DFT results

Within r²SCAN, the (1 1 0) surface plane of Y3Si2O8Cl (Pnma, no. 62) (outermost layer 2 O (out of O3Cl), subsurface OCl (out of O3Cl) and O) is found to have a filled surface states above valence top of 1.19 eV, an empty surface states below conduction bottom of 0.68 eV and a tensile surface stress averaged over directions of 1.4 N/m. Within r²SCAN, the (0 0 1) surface plane of potassium monofluorophosphate (K2PO3F) (Pnma, no. 62) (outermost layer O (out of OF), subsurface F (out of OF), K, P, 2 O, K, K, 2 O, P, K, OF, OF and K) is found to have a filled surface states above valence top of 0.61 eV, an empty surface states below conduction bottom of 0.23 eV and a tensile surface stress averaged over directions of -0.4 N/m. Within r²SCAN, the (1 0 0) surface plane of RbSm3F10 (Fm-3m, no. 225) (outermost layer Sm, subsurface half a plane of Rb and 4 F) (remark: 4f levels left out) is found to have a filled surface states above valence top of 0.12 eV, an empty surface states below conduction bottom of 0.36 eV and a tensile surface stress averaged over directions of 0.2 N/m. The (0 0 1) surface plane of Ba2P6O17 (P2_1, no. 4) (outermost layer half a plane of O, subsurface O, half a plane of P, O, O, half a plane of O and O) was studied in r²SCAN, where its filled surface states above valence top equals 1.62 eV, its empty surface states below conduction bottom equals 0.14 eV and its tensile surface stress averaged over directions equals 0.2 N/m. The (02-21) surface of Li2(BH4)(NH2) (R-3) (ending in H over 2 H) was studied in r²SCAN, where its filled surface states above valence top equals 0.72 eV and its tensile surface stress averaged over directions equals -0.1 N/m. The (1 0 0) surface plane of BaSnS2 (P2_1/c, no. 14) (outermost layer S, subsurface Sn and S) was studied in r2SCAN+rVV10, where its filled surface states above valence top equals 0.61 eV and its tensile surface stress averaged over directions equals 0.2 N/m. Within r²SCAN, the (1 0 0) surface plane of Zn3P2S8 (P-4n2, no. 118) (outermost layer half a plane of P2S4, subsurface 2 S) is found to have a filled surface states above valence top of 0.59 eV, an empty surface states below conduction bottom of 0.79 eV and a tensile surface stress averaged over directions of 0.4 N/m. Within r2SCAN+rVV10, the (1 0 0) surface plane of Ruddlesden–Popper Ba3Hf2S7 (I4/mmm, no. 139) (outermost layer Ba3Hf2S7, subsurface Ba3Hf2S7) is found to have a filled surface states above valence top of 0.55 eV and a tensile surface stress averaged over directions of 0.8 N/m.